Calculated properties

Within r2SCAN meta-GGA, Mg2Rh5B2As (P4/mbm) is found to have an imaginary part of the interband dielectric function at 0.5 eV of 47, an imaginary part of the interband dielectric function at 0.75 eV of 33, an imaginary part of the interband dielectric function at 1 eV of 34, an imaginary part of the interband dielectric function at 1.25 eV of 27, an imaginary part of the interband dielectric function at 1.5 eV of 20 and an imaginary part of the interband dielectric function at 2 eV of 19.

Ta2MoRh (P4/mmm) was studied in r2SCAN meta-GGA, where its imaginary part of the interband dielectric function at 0.5 eV equals 51, its imaginary part of the interband dielectric function at 0.75 eV equals 39, its imaginary part of the interband dielectric function at 1 eV equals 36, its imaginary part of the interband dielectric function at 1.25 eV equals 33, its imaginary part of the interband dielectric function at 1.5 eV equals 35 and its imaginary part of the interband dielectric function at 2 eV equals 32.

Within r2SCAN meta-GGA, Mo2IrB2 (Immm) is found to have an imaginary part of the interband dielectric function at 3 eV of 21 and an imaginary part of the interband dielectric function at 5 eV of 11.

Within r2SCAN meta-GGA, Ba3Ni4In4 (I-43m) is found to have an imaginary part of the interband dielectric function at 3 eV of 8.9 and an imaginary part of the interband dielectric function at 5 eV of 5.3.

Ca3YS4 (Cmmm) was studied in r2SCAN meta-GGA, where its imaginary part of the interband dielectric function at 0.5 eV equals 0.06, its imaginary part of the interband dielectric function at 0.75 eV equals 0.03, its imaginary part of the interband dielectric function at 1 eV equals 1.4, its imaginary part of the interband dielectric function at 1.25 eV equals 0.88, its imaginary part of the interband dielectric function at 1.5 eV equals 0.51 and its imaginary part of the interband dielectric function at 2 eV equals 0.32.

Within r2SCAN meta-GGA, Co4ZnGa11 (P2/m) is found to have an imaginary part of the interband dielectric function at 0.5 eV of 18, an imaginary part of the interband dielectric function at 0.75 eV of 22, an imaginary part of the interband dielectric function at 1 eV of 21, an imaginary part of the interband dielectric function at 1.25 eV of 14, an imaginary part of the interband dielectric function at 1.5 eV of 14 and an imaginary part of the interband dielectric function at 2 eV of 19.

Within r2SCAN meta-GGA, Sc4AuGeO (Cmcm, no. 63) is found to have an imaginary part of the interband dielectric function at 0.5 eV of 20, an imaginary part of the interband dielectric function at 0.75 eV of 40, an imaginary part of the interband dielectric function at 1 eV of 38, an imaginary part of the interband dielectric function at 1.25 eV of 27, an imaginary part of the interband dielectric function at 1.5 eV of 18 and an imaginary part of the interband dielectric function at 2 eV of 15.

NpCuPO (P4/nmm, no. 129) was studied in r2SCAN meta-GGA, where its imaginary part of the interband dielectric function at 3 eV equals 7.5 and its imaginary part of the interband dielectric function at 5 eV equals 9.2.

Within r²SCAN+rVV10, ZrCl3 (P63/mcm) is found to have an imaginary part of the interband dielectric function at 3 eV of 0.13 and an imaginary part of the interband dielectric function at 5 eV of 6.3.

LuCoC2 (Amm2, no. 38) was studied in r2SCAN meta-GGA, where its imaginary part of the interband dielectric function at 0.5 eV equals 24, its imaginary part of the interband dielectric function at 0.75 eV equals 15, its imaginary part of the interband dielectric function at 1 eV equals 10, its imaginary part of the interband dielectric function at 1.25 eV equals 13, its imaginary part of the interband dielectric function at 1.5 eV equals 11 and its imaginary part of the interband dielectric function at 2 eV equals 14.

Co5AuS8 (F-43m, no. 216) was studied in r2SCAN meta-GGA, where its imaginary part of the interband dielectric function at 3 eV equals 10 and its imaginary part of the interband dielectric function at 5 eV equals 4.9.

Ag3Ga5 (Imm2, no. 44) was studied in r2SCAN meta-GGA, where its imaginary part of the interband dielectric function at 3 eV equals 9.1 and its imaginary part of the interband dielectric function at 5 eV equals 3.0.

BaInSn (Imm2) was studied in r2SCAN meta-GGA, where its imaginary part of the interband dielectric function at 0.5 eV equals 20, its imaginary part of the interband dielectric function at 0.75 eV equals 19, its imaginary part of the interband dielectric function at 1 eV equals 19, its imaginary part of the interband dielectric function at 1.25 eV equals 25, its imaginary part of the interband dielectric function at 1.5 eV equals 27 and its imaginary part of the interband dielectric function at 2 eV equals 21.

Within r2SCAN meta-GGA, La2MgCo (C2/m, no. 12) is found to have an imaginary part of the interband dielectric function at 0.5 eV of 84, an imaginary part of the interband dielectric function at 0.75 eV of 49, an imaginary part of the interband dielectric function at 1 eV of 36, an imaginary part of the interband dielectric function at 1.25 eV of 28, an imaginary part of the interband dielectric function at 1.5 eV of 23 and an imaginary part of the interband dielectric function at 2 eV of 17.

Pd6InGe (P4/mmm) was studied in r2SCAN meta-GGA, where its imaginary part of the interband dielectric function at 3 eV equals 13 and its imaginary part of the interband dielectric function at 5 eV equals 5.5.

CaRhIn (P-62m, no. 189) was studied in r2SCAN meta-GGA, where its imaginary part of the interband dielectric function at 3 eV equals 8.9 and its imaginary part of the interband dielectric function at 5 eV equals 3.9.

Y3Mg3CuGe2 (P-62m, no. 189) was studied in r2SCAN meta-GGA, where its imaginary part of the interband dielectric function at 0.5 eV equals 17, its imaginary part of the interband dielectric function at 0.75 eV equals 13, its imaginary part of the interband dielectric function at 1 eV equals 29, its imaginary part of the interband dielectric function at 1.25 eV equals 26, its imaginary part of the interband dielectric function at 1.5 eV equals 25 and its imaginary part of the interband dielectric function at 2 eV equals 26.

Sr2Ru2Rh3B4 (Fmmm, no. 69) was studied in r2SCAN meta-GGA, where its imaginary part of the interband dielectric function at 0.5 eV equals 48, its imaginary part of the interband dielectric function at 0.75 eV equals 30, its imaginary part of the interband dielectric function at 1 eV equals 18, its imaginary part of the interband dielectric function at 1.25 eV equals 20, its imaginary part of the interband dielectric function at 1.5 eV equals 21 and its imaginary part of the interband dielectric function at 2 eV equals 13.

Within r2SCAN meta-GGA, BaSrAu2 (P4/mmm) is found to have an imaginary part of the interband dielectric function at 0.5 eV of 37, an imaginary part of the interband dielectric function at 0.75 eV of 13, an imaginary part of the interband dielectric function at 1 eV of 9.5, an imaginary part of the interband dielectric function at 1.25 eV of 6.8, an imaginary part of the interband dielectric function at 1.5 eV of 6.3 and an imaginary part of the interband dielectric function at 2 eV of 5.2.

Within r2SCAN meta-GGA, Rh2Al9 (P21/c, no. 14) is found to have an imaginary part of the interband dielectric function at 3 eV of 23 and an imaginary part of the interband dielectric function at 5 eV of 8.3.

Ba2PdCuP2 (P-6m2) was studied in r2SCAN meta-GGA, where its imaginary part of the interband dielectric function at 3 eV equals 7.1 and its imaginary part of the interband dielectric function at 5 eV equals 7.3.

Within r²SCAN+rVV10, La4YSb5 (I4/m, no. 87) is found to have an imaginary part of the interband dielectric function at 0.5 eV of 3.7, an imaginary part of the interband dielectric function at 0.75 eV of 11, an imaginary part of the interband dielectric function at 1 eV of 12, an imaginary part of the interband dielectric function at 1.25 eV of 13, an imaginary part of the interband dielectric function at 1.5 eV of 12 and an imaginary part of the interband dielectric function at 2 eV of 9.6.

Within r2SCAN meta-GGA, UScTc2 (P4/mmm, no. 123) is found to have an imaginary part of the interband dielectric function at 0.5 eV of 41, an imaginary part of the interband dielectric function at 0.75 eV of 36, an imaginary part of the interband dielectric function at 1 eV of 30, an imaginary part of the interband dielectric function at 1.25 eV of 33, an imaginary part of the interband dielectric function at 1.5 eV of 29 and an imaginary part of the interband dielectric function at 2 eV of 43.

Within r2SCAN meta-GGA, Y4Ni4Al (C2/m, no. 12) is found to have an imaginary part of the interband dielectric function at 0.5 eV of 88, an imaginary part of the interband dielectric function at 0.75 eV of 59, an imaginary part of the interband dielectric function at 1 eV of 37, an imaginary part of the interband dielectric function at 1.25 eV of 24, an imaginary part of the interband dielectric function at 1.5 eV of 20 and an imaginary part of the interband dielectric function at 2 eV of 18.

Within r2SCAN meta-GGA, Mg14ZnAlO16 (Pmmm) is found to have an imaginary part of the interband dielectric function at 0.5 eV of 0.00, an imaginary part of the interband dielectric function at 0.75 eV of 0.00, an imaginary part of the interband dielectric function at 1 eV of 0.00, an imaginary part of the interband dielectric function at 1.25 eV of 0.00, an imaginary part of the interband dielectric function at 1.5 eV of 1.2 and an imaginary part of the interband dielectric function at 2 eV of 1.7.

Mo5Cr3 (Cmmm, no. 65) was studied in r2SCAN meta-GGA, where its imaginary part of the interband dielectric function at 3 eV equals 29 and its imaginary part of the interband dielectric function at 5 eV equals 15.

Na5CeO4 (C2/m, no. 12) was studied in r²SCAN+U, where its imaginary part of the interband dielectric function at 0.5 eV equals 0.02, its imaginary part of the interband dielectric function at 0.75 eV equals 0.41, its imaginary part of the interband dielectric function at 1 eV equals 0.61, its imaginary part of the interband dielectric function at 1.25 eV equals 1.7, its imaginary part of the interband dielectric function at 1.5 eV equals 3.1 and its imaginary part of the interband dielectric function at 2 eV equals 2.7.

La4ZnAl3 (R-3m) was studied in r2SCAN meta-GGA, where its imaginary part of the interband dielectric function at 3 eV equals 9.5 and its imaginary part of the interband dielectric function at 5 eV equals 4.7.

Within r2SCAN meta-GGA, PrRh6Ge4 (P-6m2, no. 187) is found to have an imaginary part of the interband dielectric function at 3 eV of 15 and an imaginary part of the interband dielectric function at 5 eV of 9.5.

Zr3CoRu2 (P4/mmm) was studied in r2SCAN meta-GGA, where its imaginary part of the interband dielectric function at 3 eV equals 20 and its imaginary part of the interband dielectric function at 5 eV equals 13.

Within r2SCAN meta-GGA, Zr2Ru5GeSi2 (P4/mbm) is found to have an imaginary part of the interband dielectric function at 0.5 eV of 12, an imaginary part of the interband dielectric function at 0.75 eV of 14, an imaginary part of the interband dielectric function at 1 eV of 13, an imaginary part of the interband dielectric function at 1.25 eV of 16, an imaginary part of the interband dielectric function at 1.5 eV of 23 and an imaginary part of the interband dielectric function at 2 eV of 22.

Within r2SCAN meta-GGA, Y4BS3 (Cmmm) is found to have an imaginary part of the interband dielectric function at 0.5 eV of 5.8, an imaginary part of the interband dielectric function at 0.75 eV of 7.4, an imaginary part of the interband dielectric function at 1 eV of 11, an imaginary part of the interband dielectric function at 1.25 eV of 13, an imaginary part of the interband dielectric function at 1.5 eV of 10 and an imaginary part of the interband dielectric function at 2 eV of 7.0.